Simulation summary

With GGA-PBEsol, we obtain for Al2PAs [R3m] (+3% biaxial strain in the (0001) plane, other dimensions held) a static dielectric constant ε_0 of 11.6.
Calculations on HfZrO4 (HZO) [P-4m2] (on the lattice of HfGeO4) with GGA-PBE yield a static dielectric constant ε_0 of 44.9. As measured, Hf0.5Zr0.5O2 (alloy, mixed orthorhombic/tetragonal) has a static permittivity of 36 (298 K, 10 nm ALD film, oxygen-rich (10 s ozone dose), 1 kHz, zero bias, small-signal capacitance).
With GGA-PBE, we obtain for tetragonal barium peroxide (+2% biaxial strain in the (110) plane, other dimensions held) a static dielectric constant ε_0 of 24.2. As measured, unstrained BaO2 (I4/mmm) has a static permittivity of 10.7 (298 K, at 2 MHz).
Calculations on GaAlP2 [P3m1] (+3% uniaxial strain along [0001]) with LDA yield a static dielectric constant ε_0 of 11.7.